Simulation summary

monoclinic HfO₂(001) after amination, with bridge-bonded NH₂ at 3.8 nm⁻² and bridge-bonded OH at 3.8 nm⁻², surface Hf atom (bonded to 6 O; 1.7 Å below the adsorbate-free surface's top heavy atom) beside intact adsorbed O3, coverage 0.95 per nm² by HSE06 ΔSCF on r2SCAN+rVV10 geometries (remark: its lab check passed, but had no case like this; the surface is metastable, as it has a lower form; its calibration, in a metal, may not carry over; at best metastable, as a reacted form is lower; a bond of the surface opens; less sure for a transition metal in a compound) => Hf 4f7/2 binding energy (referenced to the vacuum level of the adsorbate-free surface, calibrated to one measured line) 20.84 eV